zincblende GaAs, V_As-C_As, charge -1, spin 1/2, about C1 symmetry, nucleus: As with 4 Ga at 2.44 to 2.49 Å, 2.49 Å from the atom with the most spin by r2SCAN on HSE06 geometries (remark: this charge is never the stable one; the isotropic part lacks core polarization; in a test radical the isotropic part was over 25% off the all-electron value) → ⁷⁵As isotropic hyperfine coupling constant a_iso 122 MHz, ⁷⁵As anisotropic HFCC (A∥ − A_iso)/2 16.3 MHz